Crystal	System	Method	Remark	Electron injection barrier at the electrode from which the polarization points away [eV]	Electron Schottky barrier height with polarization pointing toward the interface [eV]	Hole barrier Φ_h at the interface with negative bound polarization charge [eV]	E_F − E_V at the interface that the polarisation points towards [eV]
short-circuited RuAl(001)/wz-Ga0.67Sc0.33N(0001)/RuAl(001) heterostructure with each electrode terminated by its Al plane	t = 8 cation layers, ordered zigzag chains of minority cations, RuAl (CsCl type) strained to film, monodomain, abrupt interfaces	spin-polarized r²SCAN+rVV10 on geometries relaxed without spin	the same calculation in HSE06 missed its lab check	1.21	1.01	2.27	2.47
W/o-Hf0.5Zr0.5O2/W stack in short circuit ((001)-oriented Pca2_1 film, (110)-oriented metal)	N = 8 cation planes, ordered solid solution, bcc W coherently strained to the film, abrupt single-domain slab, P measured from cubic Fm-3m fluorite, one monolayer of Ti in place of the top electrode's first plane, polarized toward the top interface	PBEsol on r²SCAN+rVV10 geometries	the same calculation in HSE06 missed its lab check; a band edge is near the Fermi level in r2SCAN+rVV10, so carriers may spill into the film; electrons in the film probably pin an interface's barrier	1.14	0.25	2.88	3.77
MFM capacitor at 0 V (ferroelectric: tetragonal P4mm BaTiO3 (001), both electrodes: Al (001))	16 cation planes thick, ending in TiO2 below and BaO above, fcc Al strained to fit the film, started as one domain, polarized toward the top interface, polarity named as it started	TASK on r²SCAN+rVV10 geometries	the same calculation in HSE06 missed its lab check; the film split into two opposed domains, so its polarization and field are only means; an electrode reconstructed; carriers spilled into the film in r2SCAN+rVV10, so barriers and fields reflect a pinned band edge, not the interface; rough, as the potential in the film isn't linear	-0.18	-0.57	2.73	3.12
Ru/o-Hf0.5Zr0.5O2/Ru stack in short circuit ((111)-oriented Pca2_1 film, (0001)-oriented metal)	6 cation planes thick, ordered alloy, hcp Ru strained to fit the film, abrupt single-domain model, polarization counted from cubic fluorite, with Mo in place of all the outermost cations and 1 O added for each outermost cation at its top interface, polarized away from the top interface	HSE06 band edges on the r²SCAN+rVV10 line-up	this method missed its lab check	2.92	2.54	2.84	3.22